Calculated properties

Within DFT-r2SCAN, ScAg2Sn (P3m1) is found to have an energy of formation of -0.3 eV per atom.